We ran HSE06 hybrid DFT on S replacing N (site 1 of 3) in CrMg2N4Sr (space group Pmn21) (substitution level 1/16) and found that its cell parameter a is 7.145 Å, its lattice parameter b is 5.825 Å, its c-axis lattice parameter is 5.459 Å, its d_avg (doped site to nearest atom) is 2.253 Å and its relative change in mean atomic volume is 4.851 %. When ordered Hg0.125Zn0.875S0.875Te0.125 (space group Pm) is calculated with r2SCAN meta-GGA, the cell parameter a is 6.805 Å, the lattice parameter b is 3.911 Å, the c-axis lattice parameter is 12.85 Å and the β angle of the conventional unit cell is 90.10 deg. When Cs replacing Rb in RbS2Y (space group R-3m) (substitution level 1/7) is calculated with r2SCAN meta-GGA, the cell parameter a is 4.070 Å, the c-axis lattice parameter is 23.18 Å, the average bond length at the dopant site (6 nearest neighbors) is 3.379 Å and the relative change in mean atomic volume is 1.110 %. We ran DFT (PBEsol) on Co4Cu3Ni (space group R-3m) and found that its cell parameter a is 4.951 Å and its c-axis lattice parameter is 12.13 Å. When Lu replacing Sc in Al4Pd5Sc (space group P4/mmm) (substitution level 1/4) is calculated with r2SCAN meta-GGA, the cell parameter a is 3.063 Å, the c-axis lattice parameter is 15.96 Å, the average bond length at the dopant site (14 nearest neighbors) is 3.035 Å and the relative change in mean atomic volume is 0.600 %. We ran r2SCAN meta-GGA on Ni replacing Co (6-fold site) in Co7Ge6Hf4 (space group Im-3m) (substitution level 1/14) and found that its cell parameter a is 7.791 Å, its average bond length at the dopant site (6 nearest neighbors) is 2.500 Å and its relative change in mean atomic volume is 0.437 %. When I replacing S (site 2 of 3) in ordered CdS0.6Te0.4 (space group R3m) (substitution level 1/12) is calculated with r2SCAN meta-GGA, the cell parameter a is 4.393 Å, the c-axis lattice parameter is 53.65 Å, the average bond length at the dopant site (4 nearest neighbors) is 3.027 Å and the relative change in mean atomic volume is 2.834 %. When Mo2RuCu (space group P4mm) is calculated with DFT (PBEsol), the cell parameter a is 3.165 Å and the c-axis lattice parameter is 5.575 Å. We ran r2SCAN meta-GGA on C replacing O (next to 2 Ag) in AgBa2O3 (space group Immm) (substitution level 1/15) and found that its cell parameter a is 3.789 Å, its lattice parameter b is 4.262 Å, its c-axis lattice parameter is 13.64 Å, its average bond length at the dopant site (2 nearest neighbors) is 2.052 Å and its relative change in mean atomic volume is 0.958 %. When Na3WO3F3 (space group R3) is calculated with DFT (PBEsol), the cell parameter a is 5.631 Å, the c-axis lattice parameter is 14.69 Å, the mass density is 4.418 g cm⁻³, the mean nearest-neighbor separation is 2.036 Å and the mean interatomic distance between sodium and its 6 nearest neighbouring atoms is 2.366 Å. We ran r2SCAN meta-GGA on ordered YIr2Ge1.5Si0.5 (space group P-4m2) and found that its cell parameter a is 4.172 Å and its c-axis lattice parameter is 10.03 Å. We ran r2SCAN meta-GGA on Ga3VZn3 (space group R-3m) and found that its cell parameter a is 5.279 Å and its c-axis lattice parameter is 13.52 Å.